Computed values

Q: What does DFT (PBEsol) give for LaSn2TaO6 (C2/m)?
A: The CBM effective mass is 0.41 m₀.

Q: What does DFT (r2SCAN) give for Ba2PbWO6 (I4/m)?
A: The CBM effective mass is 0.70 m₀.

Task: estimate the TASK result for AlGaSb2 (P-4m2).
Answer: CBM effective mass 0.14 m₀

Q: What does DFT (PBEsol) give for Ge3Hf3N8 (C2)?
A: The CBM effective mass is 0.61 m₀.

Q: What does DFT (PBEsol) give for Ba2PbTiO6 (Pmm2) (-2.4% strain applied along the [100] axis)?
A: The CBM effective mass is 0.29 m₀.

Task: estimate the DFT (PBEsol) result for 3R-ScAgO2.
Answer: CBM effective mass 0.58 m₀

Task: estimate the DFT (r2SCAN) result for magnesium orthogermanate (Mg2GeO4) (P-3m1).
Answer: CBM effective mass 0.40 m₀

Task: estimate the DFT (PBEsol) result for ordered Sn0.5Si0.5O2 (C2221).
Answer: CBM effective mass 0.54 m₀